Calculations on Sr2VTaO6 (space group P4/mmm) with PBE yield an enthalpy of formation of -2.88 eV/atom. Calculations on Mo3B2 (space group P4/mbm) with LDA (remark: doubtful: it includes the strain energy of another functional's geometry) yield an enthalpy of formation of -0.41 eV/atom.